First-principles data

Compound, System, Theory, Remark, Result
silicon-rich hydrogenated amorphous silicon nitride (SiN:H) with 13% H (modelled as Si52N56H16), "reaction Si-N + H2O → Si-OH + H-N of one molecule with one Si-N bond, at one 1.71 Å bond picked as typical, with the attacked Si bonded to 4 N, and the leaving N to 3 Si at angles of 105° and 117° to the bond, at the transition state", r2SCAN+rVV10, the glass is a bond-switching model; the attacked bond doesn't fully break, imaginary wavenumber with the rest of the glass held still 1379 cm-1; distance from the attacked Si to the leaving N 1.82 Å; distance from the attacked Si to the molecule's O 1.87 Å; distance from the molecule's O to the transferred H 1.26 Å; distance from the leaving N to the transferred H 1.32 Å
amorphous In-Zn oxide (In:Zn = 2:1), "In atom (neighbours O at 2.08, 2.08, 2.09 and 2.16 Å; nearest metal In at 3.17 Å; 2.12 Å from the defect) at an O vacancy (charge +1; the missing O was bonded to 3 In; nearest metals In at 1.9 Å, In at 2.1 Å, In at 2.2 Å, Zn at 3.5 Å and Zn at 3.6 Å)", r2SCAN meta-GGA, a learned potential made the glass; the structure isn't a minimum in HSE06; it may ionize in a larger cell; this form is never the stable one in HSE06, net s spin on the atom (in its PAW sphere) 0.017 electrons; net p spin on the atom (in its PAW sphere) 0.011 electrons; net d spin on the atom (in its PAW sphere) 0.005 electrons
gas-phase reaction SiMe3(SiH3) → SiMe3 + SiH3, -, r2SCAN-D4//PBE0-D3(BJ), -, bond dissociation enthalpy at 298 K 303.3 kJ/mol
V_N near the interfaces of Si₃N₄ on polar-terminated GaN, "6.0 Å into the GaN from interface 2, the N face, (000-1), of GaN against Si3N4, total charge +2, reaction: H in the N vacancy → the vacancy + H on a nearby anion", r2SCAN + transition-state theory with a kT/h prefactor, one path at one site in one model; not checked against measurements, log10 of the zero-point-corrected forward rate per second (at 125 °C) -14.8; log10 of the zero-point-corrected forward rate per second (at 400 °C) -3.3
alpha-quartz SiO₂, "Pt(Si), charge +1, spin 1/2, about C2 symmetry, nucleus: Pt with 4 O at 1.83 to 1.89 Å, part of the defect and with the most spin", DD-PBE0 on HSE06 geometries, the ground state is unsure, net spin on the atom (in its Voronoi cell) 0.404 electrons
Cr + Ga system (two neutral atoms in free space), "lowest-lying state found, central collision (b = 0), energy in the centre-of-mass frame", scalar-relativistic MP2, "not checked against measurements; less sure, as one determinant describes the pair poorly", distance of closest approach (at 30 eV) 1.257 Å
4H-SiC, "Cr(Si), 4H polytype, charge +1, spin 1/2, on the hexagonal site of Si, about C1 symmetry, nucleus: Si with 4 C at 1.87 to 1.91 Å, 3.11 Å from the atom with the most spin", r2SCAN on HSE06 geometries, the isotropic part lacks core polarization, isotropic ²⁹Si hyperfine coupling a -30.9 MHz; axial ²⁹Si hyperfine coupling b (A∥ = a + 2b) -2.46 MHz
amorphous InGaZnO4 of low density (5.24 g/cm³), "O atom (bonded to 1 In and 2 Zn; 3.82 Å from the defect) at interstitial H (charge +1; as a hydroxyl; nearest metals Zn at 2.5 Å, Zn at 2.6 Å, Zn at 2.6 Å, In at 2.7 Å and In at 3.2 Å)", HSE06 on r2SCAN geometries, such values missed their lab check; a learned potential made the glass; includes a lasting rearrangement of the glass, quadrupole coupling C_Q of ¹⁷O 5.16 MHz